formula  system  theory  remark  result
reaction Ru(Me-amd)2(CO)2* → Ru(CH3NC(CH3)NCH2)(Me-amd)(CO)2* + H* on Ru(0001) precovered with 5.0 CH3 per nm²  1.59 nm² cell, Me-amd: N,N'-dimethylacetamidinate  harmonic transition-state theory on r2SCAN+rVV10//rev-vdW-DF2  the same calculation in rev-vdW-DF2 missed its lab check on clean surfaces' barriers; may be too fast, as any rise to the separated fragments isn't counted  log10(k<sub>f</sub>/s⁻¹) at 200 °C 8.5; log10(k<sub>f</sub>/s⁻¹) at 300 °C 9.4; log10(k<sub>f</sub>/s⁻¹) at 400 °C 10.1
the reaction cyclo[C(CH)CCCHCH]* → CHCCHCHCC* on Al-terminated D023-ZrAl3(110)  -  harmonic transition-state theory on optB88-vdW//rev-vdW-DF2  the same calculation in rev-vdW-DF2 missed its lab check on barriers  log10(k<sub>f</sub>/s⁻¹) at 200 °C -3.0; log10(k<sub>f</sub>/s⁻¹) at 300 °C -0.2; log10(k<sub>f</sub>/s⁻¹) at 400 °C 1.8; log10 k<sub>r</sub> (s⁻¹) for the reverse reaction at 300 °C 4.9
the reaction Ir(Me-amd)(CO)2* → Ir(CO)2* + Me-amd* on Ir(111) precovered with 5.0 C2H5 per nm²  1.61 nm² cell, Me-amd: N,N'-dimethylacetamidinate  harmonic transition-state theory on RPBE//rev-vdW-DF2  the barrier may be far too high, as the path may not begin at the reactant's lowest pose; the saddle has no imaginary mode on a rigid slab; the saddle is mainly another motion than the bond's breaking; may be too fast, as any rise to the separated fragments isn't counted; the reactant is unbound in this method, so this means little  log10(k<sub>f</sub>/s⁻¹) at 200 °C -13.1; log10(k<sub>f</sub>/s⁻¹) at 300 °C -8.9; log10(k<sub>f</sub>/s⁻¹) at 400 °C -5.9
the reaction Co(CH2CHCH2)(CO)3* → Co(CH2CHCH)(CO)3* + H* on Co/Si-terminated CoSi(100) precovered with 3.8 CO per nm²  1.56 nm² cell  harmonic transition-state theory on rev-vdW-DF2  this method missed its lab check on clean surfaces' barriers  log10(k<sub>f</sub>/s⁻¹) at 200 °C 1.9; log10(k<sub>f</sub>/s⁻¹) at 300 °C 3.8; log10(k<sub>f</sub>/s⁻¹) at 400 °C 5.1; log10 of the backward rate constant in site⁻¹ s⁻¹ at 300 °C and unit coverages 0.5; common logarithm of the reaction probability per surface collision from the gas phase at 300 °C, layer blocking not included 0.0
reaction Cu(P(CH3)3)(acac)* → Cu(P(CH3)3)* + acac* on Al-terminated θ-CuAl2(001) precovered with 16.4 H per nm²  1.83 nm² cell, acac: acetylacetonate  harmonic transition-state theory on RPBE//rev-vdW-DF2  the surface itself rearranges; a bond is so stretched that an adsorbate may be little more than its pieces; the layer rearranges into a higher form than its reference, and a lower one may exist; an adsorbed state may be short-lived; it may split as it lands; may include a further rebuilding of the surface; may be too fast, as any rise to the separated fragments isn't counted; further bonds break past the saddle; the reactant is unbound in this method, so this means little  log10(k<sub>f</sub>/s⁻¹) at 200 °C 13.0; log10(k<sub>f</sub>/s⁻¹) at 300 °C 13.1; log10(k<sub>f</sub>/s⁻¹) at 400 °C 13.1
CH<sub>3</sub>CH<sub>2</sub>I(ads) → CH<sub>3</sub>CHI(ads) + H(ads) on Mo(110) at an O precoverage of 10.7 nm⁻²  in-plane cell area 1.12 nm²  harmonic transition-state theory on RPBE//rev-vdW-DF2  the layer has a lower arrangement that the search missed; the layer rearranges into a higher form than its reference, and a lower one may exist; further bonds break past the saddle  log10(k<sub>f</sub>/s⁻¹) at 200 °C -3.0; log10(k<sub>f</sub>/s⁻¹) at 300 °C -0.3; log10(k<sub>f</sub>/s⁻¹) at 400 °C 1.6
the reaction CH2C(O)CHCC* + O* → CHC(O)CHCC* + OH* on Rh(100)  -  harmonic transition-state theory on r2SCAN+rVV10//rev-vdW-DF2  the same calculation in rev-vdW-DF2 missed its lab check on barriers; the barrier may be too low, as DFT didn't follow the whole path  log10 of the forward rate constant in s⁻¹ at 200 °C, per site at unit coverages -2.8; log10 of the forward rate constant in s⁻¹ at 300 °C, per site at unit coverages -0.2; log10 of the forward rate constant in s⁻¹ at 400 °C, per site at unit coverages 1.6; log10 of the backward rate constant in site⁻¹ s⁻¹ at 300 °C and unit coverages 3.2
reaction Ni(CH2CHCH2)(Cp)* → Ni(CH2CHCH)(Cp)* + H* on Ni/Si-terminated NiSi(111) precovered with 4.3 I per nm²  in-plane cell area 1.16 nm²  harmonic transition-state theory on rev-vdW-DF2  this method missed its lab check on clean surfaces' barriers; the layer rearranges into a higher form than its reference, and a lower one may exist; may be too fast, as any rise to the separated fragments isn't counted  log10(k<sub>f</sub>/s⁻¹) at 200 °C 4.1; log10(k<sub>f</sub>/s⁻¹) at 300 °C 5.8; log10(k<sub>f</sub>/s⁻¹) at 400 °C 7.0
the reaction Si3H8* → SiH3SiH2* + SiH3* on Si-terminated tetragonal MoSi2(112) precovered with 1.8 C6H6 per nm²  1.65 nm² cell  harmonic transition-state theory on r2SCAN+rVV10//rev-vdW-DF2  the same calculation in rev-vdW-DF2 missed its lab check on clean surfaces' barriers; only an estimate, as no saddle converged  log10(k<sub>f</sub>/s⁻¹) at 200 °C 2.3; log10(k<sub>f</sub>/s⁻¹) at 300 °C 3.9; log10(k<sub>f</sub>/s⁻¹) at 400 °C 5.0; common logarithm of the reaction probability per surface collision from the gas phase at 300 °C, layer blocking not included -7.2
C<sub>2</sub>H<sub>5</sub>* dissociating to C<sub>2</sub>H<sub>4</sub>* + H* on Al/Cu-terminated η2-CuAl(001) (b < c < a)  -  harmonic transition-state theory on optB88-vdW//rev-vdW-DF2  the same calculation in rev-vdW-DF2 missed its lab check on barriers  log10(k<sub>f</sub>/s⁻¹) at 200 °C -0.8; log10(k<sub>f</sub>/s⁻¹) at 300 °C 1.4; log10(k<sub>f</sub>/s⁻¹) at 400 °C 3.0; log10 of the backward rate constant in site⁻¹ s⁻¹ at 300 °C and unit coverages 1.6
reaction TiCpCl* → TiCl* + (Cp)* on Si/Ti-terminated Ti5Si3(0001)  -  harmonic transition-state theory on optB88-vdW//rev-vdW-DF2  the same calculation in rev-vdW-DF2 missed its lab check on barriers; the program warned about an electronic state; the saddle has no imaginary mode on a rigid slab  log10(k<sub>f</sub>/s⁻¹) at 200 °C 4.9; log10(k<sub>f</sub>/s⁻¹) at 300 °C 6.3; log10(k<sub>f</sub>/s⁻¹) at 400 °C 7.4; log10 of the backward rate constant in site⁻¹ s⁻¹ at 300 °C and unit coverages 9.1
decomposition of chemisorbed or physisorbed SiHN(CH<sub>3</sub>)<sub>2</sub> to surface-bound SiN(CH<sub>3</sub>)<sub>2</sub> and H on Co/Si-terminated CoSi<sub>2</sub>(110)  -  harmonic transition-state theory on optB88-vdW//rev-vdW-DF2  the same calculation in rev-vdW-DF2 missed its lab check on barriers  log10(k<sub>f</sub>/s⁻¹) at 200 °C 10.8; log10(k<sub>f</sub>/s⁻¹) at 300 °C 11.2; log10(k<sub>f</sub>/s⁻¹) at 400 °C 11.5; log10 of the backward rate constant in site⁻¹ s⁻¹ at 300 °C and unit coverages 8.8